First-principles data

Q: What does GFN1-xTB (tight binding) give for intermetallic Rh7Ag (No. 225) (ε_biax = -2.4% in the (001) plane)?
A: The volume is 14.5 Å³ per atom.

Q: What does DFT (r2SCAN) give for Cs2GeClBr3 (No. 71) (ε_biax = -3% in the (001) plane)?
A: The volume is 35.9 Å³ per atom.

Q: What does DFT (PBEsol) give for TlYbBr3 (Pm-3m) (remark: doubtful: two programs disagree under PBEsol)?
A: The volume is 33.5 Å³ per atom.

Q: What does DFT (PBEsol) give for uranium iridium silicide (UIrSi) (No. 62) (ε_biax = +1% in the (001) plane)?
A: The volume is 17.5 Å³ per atom.

Task: estimate the hybrid DFT (HSE06) result for SrGeBr6 (R-3m) (remark: doubtful: it relaxed to a cell whose proportions differ from the given one's by over 8%).
Answer: volume 42.6 Å³ per atom

Task: estimate the hybrid DFT (HSE06) result for titanium platinum nickel silicide (Ti3Pt2NiSi3) (No. 9).
Answer: volume 15.8 Å³ per atom

Task: estimate the DFT (PBEsol) result for intermetallic Nb3V (No. 63) (uniaxial [001] strain of -3%).
Answer: volume 16.3 Å³ per atom

Task: estimate the DFT (r2SCAN) result for Mg4TaAg5 (P4/mmm).
Answer: volume 17.7 Å³ per atom

Task: estimate the hybrid DFT (HSE06) result for intermetallic La4In3 (No. 148).
Answer: volume 31.6 Å³ per atom

Q: What does N12 give for strontium zinc bismuth fluoride (SrZnBiF) (No. 129)?
A: The volume is 22.4 Å³ per atom.

Q: What does DFT (r2SCAN) give for In2AlPAs2 (No. 6)?
A: The volume is 25.6 Å³ per atom.

Task: estimate the PET-OMAD-S (machine-learned potential) result for YZnSn2 (P4/nmm).
Answer: volume 22.4 Å³ per atom

Q: What does r²SCAN+D3(BJ) give for AgGaSTe (No. 160)?
A: The volume is 23.3 Å³ per atom.

Q: What does rVV10 give for fcc Ar?
A: The volume is 34.6 Å³ per atom.

Task: estimate the PET-OMat-S (machine-learned potential) result for intermetallic TiOsPb (No. 63).
Answer: volume 18.1 Å³ per atom

Q: What does DFT (PBEsol) give for lanthanum cadmium oxide (La2CdO4) (No. 64)?
A: The volume is 15.8 Å³ per atom.